{"formula": "titanium sesquioxide", "sg": "Immm", "xc": "r2SCAN+U", "density [g/cm³]": 4.23, "energy above competing phases [meV/atom]": -40, "lab value": "Ti2O3 (corundum, R-3c): density 4.486 g/cm³ (calculated density)"}
{"formula": "CoBO3", "sg": "R-3c", "case": "temperature: 300, grain: 20, mass of: Co, mass: 27.0", "xc": "Boltzmann equation in r2SCAN, with Co's mass set to 27", "mean lattice thermal conductivity at 300 K by the Boltzmann equation in r2SCAN, with one element's mass changed [W/(m K)]": 79.59, "lattice thermal conductivity in its best direction at 300 K by the Boltzmann equation in r2SCAN, with one element's mass changed [W/(m K)]": 80.14, "lattice thermal conductivity in its worst direction at 300 K by the Boltzmann equation in r2SCAN, with one element's mass changed [W/(m K)]": 78.49, "ratio of the best direction's lattice thermal conductivity to the worst's at 300 K by the Boltzmann equation in r2SCAN, with one element's mass changed": 1.02, "mean lattice thermal conductivity with one isotope of each element at 300 K by the Boltzmann equation in r2SCAN, with one element's mass changed [W/(m K)]": 81.32, "mean width of the phonons, as a share of their frequency, at 300 K by the Boltzmann equation in r2SCAN, with one element's mass changed [%]": 0.32}
{"formula": "intermetallic Ni₃Pd₄", "sg": "C2/m", "xc": "phonons alone in PBEsol, with the spins held in order, at 300 K", "phonon-limited mean free path of electrons at 300 K [nm]": 53.7, "phonon-limited resistivity at 300 K [μΩ cm]": 3.10}
{"formula": "beryllium silicon nitride", "sg": "Pmc2₁", "xc": "r2SCAN+rVV10", "calculated band gap [eV]": 5.64}
{"formula": "CaTa₃ON₅", "sg": "P1", "xc": "r²SCAN", "calculated least direct gap [eV]": 2.38, "calculated band gap with spin-orbit coupling [eV]": 2.25}
{"formula": "Sc2WOs3", "sg": "P63/mmc", "case": "(10-13) surface", "xc": "LDA", "surface energy [J/m2]": 2.78}
{"formula": "Li2Ge2S5", "sg": "Imm2", "xc": "r2SCAN+rVV10", "static permittivity behind the polarons": 7.2, "mean energy of the longitudinal polar phonons [meV]": 45}
{"formula": "Rb2Li2Mg3H3F7", "sg": "Immm", "xc": "r2SCAN+rVV10", "shear modulus [GPa]": 44, "Young's modulus [GPa]": 106}
{"formula": "tin monotelluride", "sg": "P6₃mc", "case": "(101̄0) surface", "xc": "r2SCAN+rVV10", "remark": "perhaps lowered by a distortion", "surface energy [J/m2]": 0.37}
{"formula": "Bi₂SeS₂", "sg": "R3m", "xc": "r2SCAN+rVV10", "shear modulus [GPa]": 21, "Young's modulus [GPa]": 53}
{"formula": "Hf₂TeSe", "sg": "P6̄m2", "xc": "r2SCAN+rVV10", "density [g/cm³]": 11.10, "energy above competing phases [meV/atom]": 33, "cohesive energy [eV/atom]": 5.71, "states at Fermi level [per eV per atom]": 0.08}
{"formula": "Ba₈Be₂₄O₃₁ (barium beryllium oxide)", "sg": "C2", "xc": "r²SCAN", "bulk modulus [GPa]": 136}
{"formula": "Cu3Zn2S5", "sg": "R3m", "xc": "r²SCAN", "density [g/cm³]": 4.41, "energy above competing phases [meV/atom]": 31, "cohesive energy [eV/atom]": 3.48, "states at Fermi level [per eV per atom]": 0.53}
{"formula": "BeSnN₂ (beryllium tin nitride)", "sg": "Pna2₁", "xc": "r²SCAN", "volume [Å³/atom]": 10.9}
{"formula": "KLi₂P₉ (potassium lithium phosphide)", "sg": "P1", "xc": "HSE", "magnetic moment [μB/atom]": 0.00}
{"formula": "ThCu2P2", "sg": "P-3m1", "case": "(10-13) surface", "xc": "r2SCAN+rVV10", "surface energy [J/m2]": 1.03}
{"formula": "Ag8BrCl", "sg": "Amm2", "xc": "rev-vdW-DF2", "magnetic moment [μB/atom]": 0.00}
{"formula": "Sc₅O₄ (scandium oxide)", "sg": "P3̄m1", "case": "(0001) surface", "xc": "r²SCAN", "surface energy [J/m2]": 1.18}
{"formula": "Ti4Ag9C3", "sg": "R-3m", "xc": "GGA-PBEsol", "volume [Å³/atom]": 14.5}
{"formula": "Mg₃Zr₁₂N₁₆ (magnesium zirconium nitride)", "sg": "R3̄m", "xc": "r²SCAN", "shear modulus [GPa]": 107, "Young's modulus [GPa]": 271}
{"formula": "Ca₄CdO₅ (calcium cadmium oxide)", "sg": "I4/m", "xc": "r²SCAN", "volume [Å³/atom]": 13.6}
{"formula": "GeSi₂S₆", "sg": "Fdd2", "xc": "r2SCAN+rVV10", "density [g/cm³]": 2.47, "cohesive energy [eV/atom]": 4.20}
{"formula": "Ni₃Sb (nickel antimonide)", "sg": "I4/mmm", "xc": "r²SCAN", "mean linear thermal expansion at 300 K in the full quasi-harmonic approximation by r2SCAN [10⁻⁶/K]": 14.6, "share of the positive part of the expansion at 300 K that modes with a negative Grüneisen parameter cancel, by r2SCAN [%]": 0.00, "product of Young's modulus and the square of r2SCAN's mean linear expansion at 300 K [J/(m³ K²)]": 37.3}
{"formula": "MnTiSiO₅", "sg": "P1̄", "xc": "r2SCAN+U", "remark": "without LO-TO splitting", "highest zone-center phonon [cm-1]": 994}